First-principles data

With r2SCAN, we obtain for BaFe3As3 (space group P21/m, No. 11) a V/N of 21 A^3/atom.
Calculations on EuY (space group R3m, No. 160) with r2SCAN yield a V/N of 37 A^3/atom.
Calculations on CdAsO2Cl (space group P21/m, No. 11) with r2SCAN+rVV10 yield a V/N of 17 A^3/atom.
With r2SCAN, we obtain for Ni4Rh3 (space group I4/mmm, No. 139) a V/N of 12 A^3/atom.